compound  system  method  remark  result
the gas-phase reaction MoO2Br2 + SiH(OSiH3)3 → MoO2(Si(OSiH3)3)Br + HBr  second reactant: a molecular model of a hydride; surface modeled: silica  PW6B95-D3(BJ)//ωB97X-D3(BJ)  not checked against measurements; another of the model's groups binds in the highest saddle, which may lie too low  singlet TS enthalpy relative to isolated reactants (T = 298 K) 142.5 kJ mol⁻¹
formation of WO₂(N(CH₃)₂)Cl and SiH₃Cl from WO₂Cl₂ and SiH₃N(CH₃)₂ in the gas phase  -  PW6B95-D3(BJ)//ωB97X-D3(BJ)  not checked against measurements  singlet TS enthalpy relative to isolated reactants (T = 298 K) 8.3 kJ mol⁻¹
the gas-phase reaction Pt(MeCp)(CH3)3 → Pt(MeCp)(CH3) + C2H6  -  r²SCAN+rVV10//PBE0-D3(BJ)  the same calculation in ωB97M-V missed its lab check on main-group barriers  ΔH‡(298 K), single step 196.9 kJ mol⁻¹
gas-phase reaction AlCl2(NEt2) → AlHCl2 + EtN=CHMe  -  PBE0-D3(BJ)  not checked against measurements; the saddle lies below the separated products  one-step activation enthalpy at 298 K 133.1 kJ mol⁻¹; entropy of activation at 298 K and 1 bar (one step) -9 J/(mol K)
reaction of TiBr₄ with SiH₄ to form Ti(SiH₃)Br₃ and HBr in the gas phase  -  ωB97M-V//ωB97X-D3(BJ)  not checked against measurements  singlet TS enthalpy relative to isolated reactants (T = 298 K) 187.7 kJ mol⁻¹
gas-phase reaction AlMe2Cl + HF → AlMeFCl + CH4  -  ωB97M-V//PBE0-D3(BJ)  not checked against measurements; the reactants first form a complex; the barrier from the reactants' complex may be much higher  Δ‡H (one step, 298 K, from separated reactants) -22.3 kJ mol⁻¹; ΔG^‡ at 298 K, 1 bar for one step, referenced to isolated reactants 20 kJ mol⁻¹; ΔG^‡ at 500 K, 1 bar for one step, referenced to isolated reactants 49 kJ mol⁻¹; ΔG^‡ at 700 K, 1 bar for one step, referenced to isolated reactants 78 kJ mol⁻¹
Zn(CH₃)₂ + CH₃OH → Zn(CH₃O)(CH₃) + CH₄ (gas-phase protonolysis)  -  CCSD(T)//ωB97X-D3(BJ)  the same calculation in ωB97M-V missed its lab check on activation energies; its basis overbinds saddles with such heavy atoms, so the barrier is probably too low  singlet TS enthalpy relative to isolated reactants (T = 298 K) 61.6 kJ mol⁻¹
gas-phase reaction Hf(N(CH3)2)3Cp + SiH3OH → Hf(N(CH3)2)2(OSiH3)Cp + HN(CH3)2  second reactant: a molecular model of a lone silanol, in its smallest model; surface modeled: silica  r²SCAN-D4//ωB97X-D3(BJ)  not checked against measurements  singlet TS enthalpy relative to isolated reactants (T = 298 K) -29.9 kJ mol⁻¹